Relaxed structures from a DFT study of Sc on Si's site at the C core of the basal 90° Shockley partial in SiC (P63mc)

They can include metastable forms and reference structures, such as a clean host or a free molecule. Learned potentials proposed many of the starting structures, and made any amorphous part.

The defect in the dipole's cell (C448ScSi447, charge -1), relaxed in r2SCAN:
896
Lattice="19.5527 -20.1928 -1.5565 17.7566 20.1928 1.5522 0 0 12.3107" pbc="T T T"
C 8.897 -5.514 -0.071
C 17.578 -17.965 -0.012
Si 19.37 -17.341 -0.006
C 19.453 -15.448 -0.008
Si 15.938 -14.797 -0.01
Si 21.243 -14.821 -0.007
C 15.97 -12.908 -0.011
C 21.283 -12.917 -0.01
Si 14.206 -12.278 -0.012
Si 19.512 -12.287 -0.01
Si 24.85 -12.298 -0.015
C 14.206 -10.408 -0.014
C 19.521 -10.395 -0.011
C 24.863 -10.387 -0.011
Si 12.43 -9.796 -0.016
Si 17.742 -9.767 -0.012
Si 28.433 -9.753 -0.013
Si 23.082 -9.75 -0.01
C 12.415 -7.927 -0.023
C 17.722 -7.875 -0.012
C 23.076 -7.839 -0.009
C 28.443 -7.824 -0.007
Si 8.887 -7.358 -0.037
Si 14.174 -7.292 -0.016
Si 19.49 -7.24 -0.01
Si 24.858 -7.193 -0.007
Si 30.236 -7.202 -0.015
C 14.139 -5.422 -0.015
C 19.439 -5.351 -0.01
C 24.83 -5.281 -0.003
C 30.263 -5.284 -0.02
Si 10.66 -4.904 -0.031
Si 5.417 -4.812 -0.023
Si 15.878 -4.753 -0.011
Si 21.202 -4.705 -0.01
Si 32.084 -4.688 -0.011
Si 26.62 -4.615 0.032
C 10.697 -3.087 -0.035
C 5.501 -2.925 -0.018
C 15.785 -2.864 -0.005
C 21.088 -2.81 -0.012
C 32.165 -2.782 -0.016
Si 13.995 -2.267 -0.003
Si 3.803 -2.235 0.012
Si 19.267 -2.199 -0.008
Si 24.642 -2.114 0.012
Si 30.377 -2.107 -0.028
C 13.796 -0.377 0.014
C 19.057 -0.314 -0.005
C 36.013 -0.303 -0.004
C 26.565 -2.681 0.092
C 4.071 -0.34 0.073
Si 11.975 0.186 0.063
Si 5.957 0.256 0.115
Si 27.169 0.537 0.371
Sc 9.182 0.236 0.99
C 8.111 -3.005 1.337
Si 8.048 -4.861 1.447
Si 25.078 0.535 1.403
C 20.229 -17.978 1.536
Si 22.038 -17.359 1.541
C 22.117 -15.461 1.534
C 16.805 -15.433 1.528
Si 18.584 -14.808 1.529
Si 23.918 -14.842 1.53
C 13.325 -12.887 1.528
C 18.623 -12.912 1.528
C 23.952 -12.928 1.527
Si 16.857 -12.283 1.527
Si 22.178 -12.291 1.529
C 11.549 -10.417 1.525
C 16.861 -10.401 1.526
C 22.19 -10.389 1.529
C 27.539 -10.395 1.527
Si 9.773 -9.812 1.522
Si 15.085 -9.781 1.526
Si 20.408 -9.76 1.529
Si 25.759 -9.746 1.528
C 9.767 -7.951 1.509
C 15.066 -7.901 1.524
C 20.392 -7.86 1.529
C 25.762 -7.824 1.531
Si 11.533 -7.333 1.523
Si 16.825 -7.259 1.527
Si 22.167 -7.222 1.53
Si 27.55 -7.182 1.536
C 11.516 -5.48 1.525
C 6.27 -5.45 1.512
C 16.776 -5.376 1.529
C 22.12 -5.328 1.531
C 27.558 -5.263 1.548
Si 13.25 -4.801 1.524
Si 18.528 -4.727 1.53
Si 23.893 -4.673 1.533
Si 29.386 -4.653 1.534
C 2.897 -2.867 1.541
C 13.186 -2.926 1.534
C 18.417 -2.835 1.532
C 23.777 -2.779 1.535
C 29.456 -2.756 1.534
Si 6.409 -2.347 1.517
Si 11.41 -2.33 1.515
Si 16.611 -2.22 1.538
Si 21.939 -2.174 1.532
Si 33.12 -2.173 1.528
C 21.693 -0.292 1.529
C 33.361 -0.28 1.501
Si 19.891 0.327 1.538
Si 35.163 0.337 1.525
Si 29.926 0.394 1.525
C 14.371 2.17 1.549
C 19.721 2.22 1.54
C 8.879 2.325 1.483
Si 10.698 2.779 1.539
Si 16.141 2.815 1.544
Si 21.464 2.864 1.539
Si 31.857 2.893 1.545
C 5.244 4.711 1.542
C 10.686 4.69 1.538
C 16.061 4.709 1.542
C 21.393 4.748 1.544
C 31.92 4.777 1.544
Si 7.051 5.335 1.523
Si 12.462 5.322 1.543
Si 17.83 5.352 1.542
Si 28.424 5.455 1.548
C 12.444 7.236 1.543
C 17.795 7.249 1.543
C 7.073 7.253 1.533
C 23.116 7.28 1.547
C 28.425 7.318 1.542
Si 10.653 7.862 1.541
Si 16.008 7.867 1.543
Si 21.339 7.886 1.544
Si 26.649 7.912 1.547
C 10.658 9.781 1.544
C 16.006 9.764 1.544
C 21.328 9.763 1.543
C 26.644 9.771 1.537
Si 14.229 10.403 1.545
Si 19.558 10.396 1.543
Si 24.868 10.38 1.539
C 24.868 12.245 1.533
C 14.253 12.311 1.548
C 19.574 12.287 1.545
Si 16.043 12.93 1.547
Si 21.35 12.9 1.541
C 16.099 14.825 1.55
C 21.394 14.781 1.543
Si 17.897 15.451 1.55
Si 27.662 -2.091 1.608
C 11.196 -0.505 1.562
C 1.351 -0.314 1.552
C 16.394 -0.335 1.554
Si 3.162 0.308 1.57
Si 14.562 0.273 1.576
C 3.349 2.201 1.555
C 30.082 2.287 1.559
C 24.909 2.386 1.551
Si 5.177 2.807 1.554
Si 26.66 2.99 1.602
C 26.663 4.844 1.573
Si 23.143 5.402 1.55
C 18.009 17.347 1.557
Si 16.261 17.995 1.553
C 28.156 -0.238 1.737
C 6.793 -0.509 1.765
C 8.247 -0.586 2.642
Si 8.823 -2.346 2.915
Si 8.885 -7.339 3.041
C 8.882 -5.483 3.015
Si 10.624 -4.838 3.045
Si 24.683 -2.118 3.044
C 24.41 -0.236 3
C 30.821 -0.248 3.015
Si 22.553 0.36 3.047
Si 7.923 2.787 3.001
C 17.574 -17.964 3.067
Si 19.366 -17.341 3.072
C 19.451 -15.447 3.07
Si 15.949 -14.784 3.068
Si 21.24 -14.82 3.07
C 15.977 -12.9 3.067
C 21.281 -12.917 3.068
Si 14.208 -12.281 3.068
Si 19.51 -12.287 3.068
Si 24.851 -12.298 3.066
C 14.208 -10.41 3.066
C 19.52 -10.395 3.068
C 24.864 -10.387 3.067
Si 12.432 -9.8 3.063
Si 17.742 -9.768 3.066
Si 28.433 -9.752 3.068
Si 23.083 -9.75 3.068
C 12.421 -7.936 3.057
C 17.722 -7.877 3.066
C 23.076 -7.84 3.068
C 28.443 -7.823 3.076
Si 14.175 -7.29 3.061
Si 19.489 -7.241 3.067
Si 24.859 -7.194 3.069
Si 30.236 -7.202 3.077
C 14.139 -5.418 3.062
C 19.437 -5.353 3.069
C 24.833 -5.285 3.069
C 30.265 -5.285 3.085
Si 5.423 -4.808 3.061
Si 15.876 -4.75 3.067
Si 21.2 -4.707 3.069
Si 32.091 -4.695 3.075
Si 26.623 -4.617 3.076
C 10.586 -2.958 3.051
C 5.517 -2.927 3.065
C 15.776 -2.858 3.074
C 21.082 -2.815 3.069
C 32.185 -2.8 3.079
C 26.573 -2.685 3.079
Si 13.979 -2.253 3.075
Si 3.802 -2.24 3.078
Si 19.264 -2.2 3.071
Si 30.415 -2.111 3.071
C 13.702 -0.372 3.134
C 3.983 -0.341 3.111
C 19.047 -0.316 3.07
C 36.002 -0.301 3.075
Si 11.786 0.192 3.138
Si 0.507 0.323 3.094
Si 17.243 0.308 3.081
Si 32.565 0.36 3.053
C 11.639 2.111 3.083
C 6.058 2.154 3.081
C 17.065 2.202 3.079
C 22.352 2.247 3.08
C 32.71 2.254 3.077
C 27.525 2.376 3.148
Si 13.431 2.771 3.087
Si 18.818 2.841 3.077
Si 24.068 2.929 3.1
Si 34.485 2.87 3.078
Si 29.276 2.997 3.093
C 7.93 4.703 3.065
C 13.369 4.678 3.082
C 18.736 4.729 3.08
C 24.028 4.799 3.1
C 29.299 4.848 3.083
Si 9.748 5.297 3.074
Si 15.148 5.33 3.083
Si 20.495 5.372 3.082
Si 25.78 5.443 3.107
Si 31.069 5.434 3.082
C 9.755 7.227 3.081
C 15.119 7.237 3.083
C 20.46 7.261 3.082
C 25.768 7.308 3.09
Si 7.974 7.877 3.078
Si 13.331 7.863 3.084
Si 18.68 7.877 3.081
Si 23.992 7.902 3.085
Si 29.309 7.915 3.081
C 13.332 9.771 3.085
C 18.671 9.765 3.082
C 23.983 9.767 3.079
Si 11.553 10.424 3.084
Si 16.898 10.399 3.083
Si 22.213 10.392 3.08
C 11.57 12.349 3.087
C 16.921 12.298 3.085
C 22.221 12.272 3.079
Si 18.703 12.92 3.084
Si 23.998 12.873 3.071
Si 13.369 12.953 3.085
C 18.758 14.809 3.087
C 13.414 14.854 3.086
Si 20.547 15.431 3.084
Si 15.226 15.468 3.088
C 15.331 17.367 3.089
Si 18.92 17.982 3.095
Si 5.784 0.257 3.154
Si 27.875 0.564 3.443
Si 8.317 0.218 4.331
C 8.066 -3.023 4.505
Si 29.97 0.539 4.473
C 8.774 2.1 4.524
C 20.227 -17.977 4.611
Si 22.034 -17.356 4.616
C 22.114 -15.46 4.609
C 16.803 -15.436 4.607
Si 18.583 -14.81 4.609
Si 23.914 -14.842 4.605
C 13.322 -12.894 4.607
C 18.622 -12.913 4.607
C 23.949 -12.929 4.604
Si 16.856 -12.283 4.607
Si 22.176 -12.291 4.606
C 11.55 -10.416 4.602
C 16.86 -10.401 4.606
C 22.19 -10.39 4.606
C 27.539 -10.398 4.605
Si 9.773 -9.811 4.596
Si 15.085 -9.779 4.604
Si 20.409 -9.759 4.606
Si 25.76 -9.746 4.606
C 9.767 -7.95 4.581
C 15.066 -7.898 4.602
C 20.394 -7.859 4.606
C 25.762 -7.823 4.609
Si 11.531 -7.328 4.587
Si 16.825 -7.258 4.604
Si 22.17 -7.22 4.607
Si 27.545 -7.173 4.615
C 6.261 -5.464 4.594
C 11.513 -5.469 4.579
C 16.776 -5.375 4.606
C 22.127 -5.323 4.607
C 27.536 -5.239 4.626
Si 8.027 -4.87 4.558
Si 13.25 -4.803 4.598
Si 18.527 -4.727 4.607
Si 23.904 -4.666 4.607
Si 29.341 -4.601 4.61
C 2.898 -2.862 4.617
C 13.187 -2.925 4.607
C 18.415 -2.835 4.61
C 23.811 -2.764 4.598
C 29.339 -2.628 4.606
Si 11.415 -2.372 4.614
Si 6.393 -2.289 4.61
Si 16.612 -2.219 4.612
Si 21.951 -2.172 4.601
Si 33.131 -2.174 4.61
C 1.359 -0.315 4.64
C 16.408 -0.333 4.62
C 21.694 -0.292 4.578
C 33.362 -0.282 4.607
Si 14.59 0.281 4.63
Si 19.891 0.327 4.598
Si 35.161 0.337 4.618
Si 25.118 0.387 4.599
C 3.361 2.195 4.641
C 14.39 2.177 4.62
C 19.717 2.22 4.614
C 24.956 2.284 4.632
C 30.14 2.389 4.622
Si 10.666 2.678 4.601
Si 5.195 2.794 4.638
Si 16.152 2.821 4.618
Si 21.458 2.865 4.616
Si 31.891 2.935 4.618
C 10.647 4.624 4.614
C 5.248 4.703 4.627
C 16.067 4.712 4.619
C 21.39 4.75 4.62
C 26.661 4.831 4.649
C 31.94 4.806 4.619
Si 7.053 5.327 4.609
Si 12.444 5.294 4.617
Si 17.834 5.354 4.619
Si 23.137 5.415 4.626
Si 28.424 5.445 4.631
C 7.072 7.249 4.619
C 12.432 7.219 4.62
C 17.797 7.251 4.621
C 23.112 7.289 4.623
C 28.424 7.311 4.622
Si 10.65 7.861 4.619
Si 16.011 7.869 4.62
Si 21.337 7.89 4.621
Si 26.65 7.912 4.626
C 10.658 9.781 4.622
C 16.006 9.766 4.621
C 21.327 9.767 4.619
C 26.643 9.77 4.615
Si 14.23 10.406 4.622
Si 19.558 10.397 4.621
Si 24.869 10.384 4.616
C 14.253 12.314 4.624
C 19.574 12.288 4.622
C 24.869 12.252 4.61
Si 16.043 12.931 4.624
Si 21.352 12.902 4.619
C 16.099 14.826 4.626
C 21.398 14.784 4.62
Si 17.897 15.453 4.626
C 18.008 17.351 4.632
Si 16.258 17.996 4.63
Si 27.381 -2.062 4.674
C 6.561 -0.387 4.721
Si 3.18 0.302 4.668
Si 26.667 2.972 4.675
C 11.018 -0.541 4.818
C 26.893 -0.232 4.799
C 9.481 -0.555 5.52
Si 8.976 -2.392 5.975
C 17.577 -17.965 6.143
Si 19.369 -17.342 6.149
C 19.452 -15.448 6.148
Si 15.938 -14.797 6.145
Si 21.24 -14.821 6.148
C 15.97 -12.908 6.145
C 21.281 -12.918 6.146
Si 14.205 -12.279 6.143
Si 19.511 -12.287 6.145
Si 24.851 -12.303 6.141
C 14.205 -10.408 6.141
C 19.521 -10.395 6.144
C 24.865 -10.39 6.144
Si 12.43 -9.796 6.139
Si 17.743 -9.767 6.144
Si 23.083 -9.751 6.145
Si 28.434 -9.752 6.143
C 12.415 -7.925 6.133
C 17.723 -7.875 6.143
C 23.077 -7.84 6.146
C 28.444 -7.823 6.148
Si 8.886 -7.356 6.119
Si 14.173 -7.287 6.14
Si 19.491 -7.24 6.144
Si 24.858 -7.193 6.148
Si 30.237 -7.201 6.14
C 8.894 -5.512 6.093
C 14.135 -5.412 6.142
C 19.44 -5.351 6.145
C 30.263 -5.284 6.136
Si 10.648 -4.892 6.131
Si 5.414 -4.811 6.131
Si 15.876 -4.751 6.145
Si 21.203 -4.705 6.145
Si 32.084 -4.687 6.145
C 10.658 -3.063 6.139
C 5.49 -2.928 6.131
C 21.089 -2.81 6.142
C 32.166 -2.782 6.14
Si 19.269 -2.198 6.146
Si 30.377 -2.107 6.127
C 19.06 -0.313 6.148
C 24.233 -0.26 6.103
C 30.643 -0.216 6.08
Si 22.488 0.351 6.128
Si 32.498 0.371 6.125
C 11.682 2.119 6.141
Si 7.945 2.734 6.107
C 7.949 4.661 6.14
C 24.83 -5.282 6.152
Si 26.62 -4.615 6.187
C 15.778 -2.861 6.151
C 26.565 -2.681 6.247
Si 13.989 -2.258 6.15
Si 3.793 -2.235 6.166
Si 24.642 -2.114 6.167
C 13.786 -0.37 6.174
C 4.032 -0.341 6.233
C 36.012 -0.303 6.151
Si 11.984 0.22 6.206
Si 0.501 0.323 6.169
Si 17.244 0.309 6.159
C 6.085 2.153 6.196
C 17.065 2.203 6.159
C 22.343 2.246 6.151
C 32.698 2.255 6.156
C 27.513 2.353 6.227
Si 13.457 2.789 6.151
Si 18.82 2.84 6.157
Si 24.062 2.933 6.154
Si 29.267 2.945 6.176
Si 34.481 2.867 6.16
C 13.377 4.687 6.157
C 18.737 4.728 6.159
C 24.025 4.801 6.158
C 29.292 4.817 6.168
Si 9.754 5.286 6.15
Si 15.153 5.336 6.157
Si 20.496 5.372 6.16
Si 25.78 5.441 6.18
Si 31.062 5.422 6.16
C 9.755 7.218 6.156
C 15.121 7.24 6.159
C 20.461 7.261 6.16
C 25.767 7.306 6.166
Si 7.975 7.875 6.155
Si 13.331 7.859 6.157
Si 18.68 7.877 6.16
Si 23.992 7.902 6.162
Si 29.309 7.916 6.159
C 13.333 9.767 6.16
C 18.672 9.765 6.16
C 23.983 9.768 6.156
Si 11.556 10.418 6.161
Si 16.898 10.399 6.161
Si 22.211 10.39 6.158
C 11.576 12.337 6.165
C 16.92 12.299 6.162
C 22.219 12.269 6.157
Si 18.703 12.92 6.161
Si 23.994 12.867 6.151
Si 13.371 12.95 6.165
C 18.758 14.811 6.163
C 13.42 14.85 6.168
Si 20.547 15.434 6.161
Si 15.229 15.467 6.166
C 15.338 17.365 6.169
Si 18.92 17.982 6.173
Si 5.898 0.253 6.29
Si 27.169 0.537 6.527
Si 9.409 0.203 7.338
C 8.08 -3.023 7.527
Si 8.036 -4.871 7.613
Si 25.077 0.534 7.559
C 8.966 2.104 7.582
C 20.228 -17.978 7.692
Si 22.036 -17.359 7.697
C 22.114 -15.461 7.689
C 16.805 -15.434 7.684
Si 18.583 -14.808 7.685
Si 23.915 -14.844 7.683
C 13.325 -12.887 7.683
C 18.622 -12.912 7.684
C 23.949 -12.93 7.681
Si 16.856 -12.283 7.682
Si 22.176 -12.291 7.684
C 11.55 -10.418 7.679
C 16.861 -10.401 7.681
C 22.19 -10.39 7.684
C 27.54 -10.397 7.68
Si 9.774 -9.814 7.676
Si 15.085 -9.781 7.68
Si 20.408 -9.76 7.684
Si 25.76 -9.747 7.683
C 9.768 -7.954 7.662
C 15.067 -7.9 7.676
C 20.392 -7.861 7.684
C 25.763 -7.825 7.686
Si 11.532 -7.331 7.677
Si 16.826 -7.259 7.681
Si 22.167 -7.222 7.685
Si 27.55 -7.182 7.691
C 6.26 -5.457 7.668
C 11.514 -5.474 7.678
C 16.778 -5.375 7.682
C 22.12 -5.328 7.686
C 27.558 -5.263 7.703
Si 13.245 -4.793 7.679
Si 18.529 -4.727 7.683
Si 23.893 -4.673 7.689
Si 29.387 -4.653 7.689
C 2.889 -2.87 7.697
C 13.174 -2.903 7.69
C 18.42 -2.835 7.684
C 23.777 -2.779 7.69
C 29.456 -2.757 7.689
Si 6.376 -2.361 7.674
Si 11.397 -2.32 7.674
Si 16.617 -2.219 7.689
Si 21.939 -2.174 7.686
Si 33.121 -2.173 7.683
C 11.158 -0.428 7.733
C 1.339 -0.315 7.712
C 16.402 -0.333 7.703
C 21.694 -0.292 7.684
C 33.362 -0.281 7.657
Si 3.146 0.305 7.73
Si 14.581 0.281 7.724
Si 19.893 0.328 7.692
Si 35.163 0.336 7.681
Si 29.927 0.394 7.68
C 3.347 2.198 7.714
C 14.38 2.176 7.702
C 19.721 2.22 7.696
C 30.082 2.287 7.714
C 24.909 2.386 7.706
Si 5.178 2.803 7.71
Si 10.751 2.754 7.676
Si 16.148 2.819 7.699
Si 21.464 2.864 7.694
Si 31.857 2.892 7.7
C 5.243 4.707 7.7
C 10.684 4.663 7.691
C 16.064 4.712 7.697
C 21.393 4.749 7.7
C 26.663 4.844 7.728
C 31.92 4.777 7.699
Si 7.054 5.314 7.675
Si 12.464 5.314 7.697
Si 17.833 5.354 7.697
Si 23.143 5.403 7.706
Si 28.424 5.455 7.703
C 7.074 7.24 7.69
C 12.441 7.229 7.698
C 17.796 7.25 7.698
C 23.116 7.281 7.701
C 28.424 7.318 7.697
Si 10.652 7.857 7.697
Si 16.01 7.868 7.698
Si 21.339 7.887 7.699
Si 26.649 7.913 7.702
C 10.658 9.778 7.7
C 16.006 9.765 7.699
C 21.328 9.764 7.697
C 26.643 9.771 7.691
Si 14.229 10.403 7.7
Si 19.558 10.396 7.698
Si 24.867 10.382 7.694
C 24.867 12.247 7.688
C 14.253 12.31 7.703
C 19.573 12.287 7.7
Si 16.043 12.93 7.702
Si 21.35 12.9 7.696
C 16.099 14.825 7.704
C 21.392 14.78 7.697
Si 17.897 15.451 7.704
C 18.008 17.347 7.71
Si 16.261 17.995 7.708
Si 27.662 -2.091 7.763
Si 26.66 2.99 7.757
C 6.713 -0.517 7.888
C 28.156 -0.239 7.892
C 8.221 -0.513 8.554
Si 8.815 -2.33 9.087
C 17.573 -17.964 9.223
Si 19.365 -17.34 9.228
C 19.45 -15.447 9.225
Si 15.949 -14.784 9.223
Si 21.239 -14.819 9.226
C 15.977 -12.9 9.223
C 21.28 -12.917 9.223
Si 14.208 -12.281 9.223
Si 19.51 -12.287 9.223
Si 24.851 -12.3 9.216
C 14.208 -10.411 9.22
C 19.52 -10.395 9.223
C 24.864 -10.388 9.221
Si 12.433 -9.802 9.216
Si 17.742 -9.768 9.221
Si 23.083 -9.75 9.223
Si 28.433 -9.753 9.222
C 12.423 -7.937 9.209
C 17.722 -7.877 9.22
C 23.076 -7.84 9.224
C 28.443 -7.823 9.231
Si 8.886 -7.35 9.195
Si 14.177 -7.291 9.213
Si 19.489 -7.241 9.222
Si 24.859 -7.195 9.224
Si 30.237 -7.202 9.232
C 8.883 -5.498 9.167
C 14.142 -5.419 9.21
C 19.438 -5.353 9.223
C 24.833 -5.285 9.225
C 30.265 -5.285 9.24
Si 5.413 -4.82 9.217
Si 10.62 -4.838 9.197
Si 15.879 -4.751 9.22
Si 21.2 -4.707 9.224
Si 32.091 -4.695 9.231
Si 26.623 -4.617 9.231
C 10.579 -2.953 9.199
C 5.494 -2.942 9.224
C 15.786 -2.86 9.223
C 21.083 -2.815 9.224
C 32.185 -2.801 9.235
C 26.573 -2.685 9.234
Si 13.996 -2.256 9.229
Si 3.789 -2.247 9.236
Si 19.265 -2.2 9.226
Si 24.683 -2.118 9.199
Si 30.415 -2.111 9.226
C 19.049 -0.316 9.224
C 36 -0.301 9.234
C 24.41 -0.236 9.156
C 30.821 -0.249 9.17
Si 17.247 0.308 9.236
Si 22.552 0.36 9.203
Si 32.565 0.36 9.208
C 6.065 2.132 9.232
C 11.662 2.109 9.242
C 17.064 2.202 9.237
C 22.351 2.246 9.235
C 32.709 2.254 9.233
Si 7.941 2.717 9.15
Si 13.446 2.776 9.245
Si 18.818 2.842 9.233
Si 34.484 2.87 9.233
Si 29.276 2.997 9.248
C 7.949 4.648 9.193
C 13.373 4.68 9.238
C 18.737 4.729 9.236
C 29.299 4.848 9.238
Si 9.755 5.279 9.227
Si 15.151 5.332 9.238
Si 20.496 5.372 9.237
Si 31.069 5.433 9.237
C 9.755 7.214 9.234
C 15.119 7.238 9.238
C 20.46 7.261 9.237
C 25.768 7.307 9.245
Si 7.976 7.875 9.228
Si 13.33 7.86 9.239
Si 18.68 7.877 9.237
Si 23.992 7.902 9.24
Si 29.31 7.914 9.236
C 13.332 9.769 9.24
C 18.671 9.764 9.237
C 23.982 9.766 9.233
Si 11.554 10.423 9.238
Si 16.898 10.398 9.238
Si 22.211 10.39 9.235
C 11.57 12.348 9.242
C 16.92 12.297 9.24
C 22.218 12.269 9.234
Si 18.701 12.918 9.239
Si 23.994 12.869 9.227
Si 13.369 12.953 9.24
C 18.755 14.808 9.242
C 13.414 14.853 9.241
Si 20.542 15.428 9.239
Si 15.226 15.468 9.243
C 15.331 17.366 9.245
C 13.732 -0.372 9.273
C 3.971 -0.348 9.271
Si 5.769 0.235 9.302
Si 11.864 0.195 9.314
Si 0.503 0.322 9.253
C 27.525 2.376 9.304
Si 24.068 2.929 9.256
C 24.028 4.799 9.255
Si 25.78 5.443 9.262
Si 18.914 17.98 9.251
Si 27.875 0.564 9.599
Si 8.365 0.179 10.357
C 8.035 -3.063 10.628
Si 29.97 0.539 10.628
C 9.769 -7.954 10.736
Si 11.533 -7.332 10.738
C 6.25 -5.48 10.749
C 11.519 -5.475 10.725
Si 8.015 -4.897 10.699
C 21.693 -0.293 10.734
C 8.79 2.073 10.697
Si 7.054 5.322 10.743
C 20.228 -17.976 10.765
Si 22.036 -17.355 10.77
C 22.116 -15.459 10.763
C 16.803 -15.435 10.763
Si 18.583 -14.809 10.765
Si 23.918 -14.841 10.757
C 13.322 -12.894 10.762
C 18.622 -12.913 10.763
C 23.952 -12.928 10.756
Si 16.857 -12.283 10.763
Si 22.177 -12.291 10.761
C 11.551 -10.418 10.756
C 16.861 -10.401 10.761
C 22.19 -10.389 10.761
C 27.538 -10.398 10.757
Si 9.774 -9.814 10.752
Si 15.085 -9.779 10.758
Si 20.409 -9.759 10.761
Si 25.76 -9.745 10.761
C 15.066 -7.899 10.755
C 20.394 -7.859 10.761
C 25.761 -7.822 10.764
Si 16.825 -7.259 10.759
Si 22.17 -7.219 10.762
Si 27.545 -7.173 10.77
C 16.777 -5.376 10.76
C 22.127 -5.323 10.763
C 27.536 -5.239 10.782
Si 13.261 -4.813 10.75
Si 18.528 -4.727 10.762
Si 23.904 -4.666 10.762
Si 29.341 -4.602 10.765
C 2.896 -2.864 10.779
C 13.217 -2.944 10.753
C 18.417 -2.836 10.765
C 23.811 -2.764 10.754
C 29.339 -2.628 10.761
Si 11.456 -2.386 10.75
Si 6.385 -2.314 10.76
Si 16.616 -2.221 10.767
Si 21.95 -2.172 10.757
Si 33.131 -2.174 10.766
Si 27.381 -2.062 10.829
C 6.621 -0.416 10.839
C 1.362 -0.315 10.8
C 16.413 -0.335 10.773
C 33.361 -0.282 10.764
Si 3.185 0.302 10.827
Si 14.598 0.279 10.789
Si 19.89 0.327 10.755
Si 35.16 0.337 10.775
Si 25.117 0.387 10.755
C 3.363 2.194 10.794
C 14.385 2.175 10.782
C 19.716 2.219 10.771
C 24.956 2.284 10.787
C 30.14 2.389 10.777
Si 10.677 2.672 10.762
Si 5.198 2.789 10.788
Si 16.149 2.819 10.778
Si 21.458 2.864 10.772
Si 31.891 2.935 10.774
Si 26.667 2.971 10.831
C 10.648 4.619 10.771
C 5.25 4.698 10.774
C 16.066 4.711 10.776
C 21.39 4.75 10.776
C 26.661 4.831 10.804
C 31.94 4.806 10.775
Si 12.444 5.292 10.775
Si 17.834 5.354 10.775
Si 23.137 5.415 10.782
Si 28.424 5.444 10.786
C 7.073 7.245 10.758
C 12.433 7.217 10.775
C 17.796 7.25 10.776
C 23.112 7.288 10.779
C 28.425 7.311 10.778
Si 10.65 7.86 10.772
Si 16.01 7.868 10.776
Si 21.337 7.889 10.776
Si 26.65 7.91 10.781
C 10.658 9.78 10.776
C 16.006 9.765 10.777
C 21.326 9.764 10.774
C 26.643 9.768 10.769
Si 14.23 10.406 10.777
Si 19.556 10.396 10.776
Si 24.868 10.381 10.77
C 24.868 12.247 10.765
C 14.253 12.314 10.779
C 19.571 12.285 10.777
Si 16.042 12.931 10.779
Si 21.348 12.897 10.775
C 16.098 14.826 10.781
C 21.389 14.777 10.775
Si 17.896 15.452 10.782
C 18.006 17.35 10.79
Si 16.257 17.995 10.787
C 11.113 -0.564 10.902
C 26.893 -0.232 10.954
C 9.581 -0.75 11.28
Si 9.031 -2.419 12.028
C 30.643 -0.216 12.235
C 24.233 -0.26 12.258
Si 0.503 0.324 12.326
Si 17.239 0.307 12.318
Si 22.488 0.351 12.283
Si 32.497 0.371 12.281
C 11.646 2.103 12.316
C 6.087 2.158 12.344
C 17.062 2.201 12.317
C 22.343 2.245 12.306
C 32.697 2.256 12.312
Si 7.93 2.793 12.281
Si 13.435 2.778 12.317
Si 18.818 2.838 12.313
Si 24.062 2.933 12.309
Si 29.267 2.945 12.331
Si 34.481 2.867 12.315
C 7.937 4.703 12.273
C 13.37 4.681 12.314
C 18.736 4.727 12.314
C 24.025 4.801 12.314
C 29.292 4.817 12.324
Si 9.753 5.296 12.305
Si 15.149 5.331 12.313
Si 20.496 5.371 12.315
Si 25.78 5.44 12.336
Si 31.062 5.422 12.315
C 9.756 7.226 12.31
C 15.119 7.237 12.314
C 20.46 7.26 12.316
C 25.767 7.306 12.322
Si 7.975 7.875 12.305
Si 13.331 7.861 12.313
Si 18.68 7.876 12.315
Si 23.992 7.901 12.317
Si 29.31 7.915 12.314
C 13.333 9.769 12.314
C 18.671 9.764 12.316
C 23.982 9.766 12.311
Si 11.555 10.419 12.316
Si 16.898 10.398 12.316
Si 22.209 10.387 12.313
C 11.576 12.337 12.319
C 16.92 12.298 12.318
C 22.214 12.263 12.312
Si 18.702 12.919 12.317
Si 23.989 12.856 12.306
Si 13.371 12.95 12.32
C 13.42 14.85 12.324
C 18.757 14.809 12.32
Si 20.545 15.431 12.319
Si 15.229 15.467 12.322
C 15.337 17.365 12.326
Si 18.919 17.981 12.332
C 27.513 2.353 12.382
